Computed values

W(110)-(2×1)-O (0.5 ML, threefold hollow sites), MoO2Cl2 adsorbed on a full inhibitor layer of aniline (bound by aniline → C6H6N* + ½ H2; 3.5 per nm²), supercell area of 1.70 nm²
functional: r2SCAN+rVV10
nearest-neighbour distance from the molecule's Mo to inhibitor H: 3.18 Å
Δz of the precursor's Mo from the undisturbed layer's top heavy atom, positive above it: 2.7 Å
sum of the Bader net atomic charges over the adsorbed molecule: -0.21 e